First-principles data

Task: estimate the PBEsol result for Ca₃AlGa₂Si₂NbO₁₄ in C2 (-0.5% uniaxial strain along [100]).
Answer: strain energy Es 0.104 meV per atom and uniaxial stress σ (positive in tension) -0.540 GPa

Q: What does PBEsol give for SnGe7C2 in I-4m2 (+1% biaxial strain in the (100) plane)?
A: The strain energy Es is 2.089 meV per atom and the average of the two in-plane principal stresses (tension taken as positive) is 1.665 GPa.

Q: What does PET-MAD-S 1.6 (machine-learned potential) give for barium lanthanum niobium oxide (Ba₂LaNbO₆) in C2/m (-1% uniaxial strain along [100])?
A: The strain energy Es is 0.739 meV per atom and the uniaxial stress σ (positive in tension) is -1.471 GPa.

Q: What does PET-OMat-S (machine-learned potential) give for Ti₂Ge₅C₇ in R3m (-1.2% biaxial strain in the (0001) plane)?
A: The strain energy Es is 4.145 meV per atom and the average of the two in-plane principal stresses (tension taken as positive) is -4.622 GPa.

Q: What does LDA give for PtS in P42/m (+1.5% biaxial strain in the (001) plane, other dimensions held)?
A: The strain energy Es is 8.631 meV per atom and the average of the two in-plane principal stresses (tension taken as positive) is 5.361 GPa.

Q: What does PBEsol+D3(BJ) give for B₄PAs₂Sb in Pmm2 (-0.5% biaxial strain in the (100) plane)?
A: The strain energy Es is 0.848 meV per atom and the average of the two in-plane principal stresses (tension taken as positive) is -1.836 GPa.

Task: estimate the PET-OMat-S+D3(BJ) (machine-learned potential) result for GeBiTe₂Se in C2 (+1% biaxial strain in the (001) plane, other dimensions held).
Answer: strain energy Es 1.471 meV per atom and average of the two in-plane principal stresses (tension taken as positive) 0.712 GPa

Q: What does PET-OMAD-S+D3(BJ) (machine-learned potential) give for H₄NBr phase III (+1.5% uniaxial strain along [100], other dimensions held)?
A: The strain energy Es is 0.222 meV per atom and the uniaxial stress σ (positive in tension) is 0.411 GPa.

Q: What does PBEsol give for Mg2BeS3 in Cc (+3% shear strain between [010] and [001])?
A: The strain energy Es is 1.836 meV per atom and the shear stress component is 1.013 GPa.

Q: What does PBEsol give for HfCaGeO₅ in C2/c (+1% biaxial strain in the (001) plane)?
A: The strain energy Es is 1.659 meV per atom and the average of the two in-plane principal stresses (tension taken as positive) is 1.989 GPa.

Q: What does PET-MAD-S 1.6 (machine-learned potential) give for LuScZnIn intermetallic in I4/mmm (-1.5% biaxial strain in the (110) plane)?
A: The strain energy Es is 2.701 meV per atom and the average of the two in-plane principal stresses (tension taken as positive) is -1.306 GPa.

Task: estimate the BLYP result for SnSi₆C in P4̄2m (-2.4% biaxial strain in the (001) plane).
Answer: strain energy Es 11.51 meV per atom and average of the two in-plane principal stresses (tension taken as positive) -4.047 GPa